Computed values

diffusion of the pair of substitutional Mo and a vacancy on Ti sites in bulk C54 TiSi2 was studied in RPBE (remark: not checked against measurements), where its migration barrier E_m equals 4.86 eV.
Within RPBE on r2SCAN geometries, Si migration by the vacancy mechanism in NbC (Fm-3m) (on Nb's site, paired with a vacancy of Nb) (remark: not checked against measurements; the ideal crystal is unstable in this method; activation energies built on it missed their lab check) is found to have a migration energy for three-dimensional diffusion of 3.69 eV and a highest transition-state energy among the impurity hops, referenced to the ground-state impurity–vacancy complex of 1.23 eV.
Within r²SCAN, Ni migration by the vacancy mechanism in MoP (P-6m2) (on P's site, paired with a vacancy of P) (remark: not checked against measurements; an upper bound; activation energies built on it missed their lab check) is found to have a migration barrier within the (001) plane of 1.85 eV, an upper bound on the migration barrier for three-dimensional diffusion of 3.39 eV and a highest transition-state energy among the impurity hops, referenced to the ground-state impurity–vacancy complex of 0.86 eV.
vacancy-mediated diffusion of substitutional Cu paired with a vacancy on the Al sublattice along the Σ3 (112)[1-10] symmetric tilt boundary of CsCl-type IrAl was studied in RPBE (remark: not checked against measurements), where its migration barrier along [1-10] equals 2.31 eV, its migration barrier along [11-1] equals 2.98 eV, its lowest activation energy for migration along the boundary minus that in the bulk equals 0.01 eV and its migration barrier in the easiest direction minus the bulk's, plus the segregation energy equals 0.50 eV.
Within PBEsol on r2SCAN geometries, Fe migration by the interstitial mechanism in VN (P-6m2) (remark: not checked against measurements) is found to have a migration energy for three-dimensional diffusion of 2.21 eV and a solution energy at the highest saddle point, relative to bulk Fe of 9.71 eV.
Within r²SCAN, diffusion of the pair of substitutional Sn and a vacancy on Cu sites along the (211) twin boundary in θ-CuAl2 (remark: not checked against measurements; the defect's lowest form includes an antisite, and might come apart; a path might leave an antisite behind; a lower path may exist) is found to have a migration barrier along [01-1] of 1.65 eV, a migration energy barrier for the in-plane direction perpendicular to [01-1] of 1.65 eV, a lowest activation energy for migration along the boundary minus that in the bulk of 0.33 eV and a migration barrier in the easiest direction minus the bulk's, plus the segregation energy of -0.32 eV.
Ag diffusion via vacancies in HfC (hafnium carbide) (Fm-3m) (on the C sublattice, in a pair with one C vacancy) was studied in HSE06 on r2SCAN geometries (remark: not checked against measurements; a hybrid on so coarse a k-mesh is unreliable in a metal; activation energies built on it missed their lab check), where its migration energy for three-dimensional diffusion equals 3.85 eV.
Ni migration by the interstitial mechanism in Ti2CN (I41/amd) (an ordered alloy) was studied in HSE06 on r2SCAN geometries (remark: not checked against measurements; a hybrid on so coarse a k-mesh is unreliable in a metal), where its migration energy along [100] equals 1.35 eV.